Pt3Ge (#140), (112)-oriented surface / r²SCAN / γ_surf 1.5 J/m^2
Cs2Zn3SiP4 (#21), (010)-oriented surface / r²SCAN / γ_surf 0.3 J/m^2
Cs4InI5 (I4), (001) surface / r2SCAN+rVV10 / γ_surf 0.1 J/m^2
CaPt2B (P6222), (10-10) surface / r²SCAN / γ_surf 1.4 J/m^2
HfFe3Co8Ga4 (R-3m), (0001) surface / r²SCAN / γ_surf 2.2 J/m^2
zinc-blende MnTe, (331)-oriented surface / r²SCAN (remark: may be polar) / γ_surf 0.5 J/m^2
Mn5Ga2Al (I4/mmm), (116) surface / r²SCAN / γ_surf 1.5 J/m^2
RbNa2YI6 (#146), (01-12)-oriented surface / r2SCAN+rVV10 (remark: perhaps lowered by a distortion) / γ_surf 0.2 J/m^2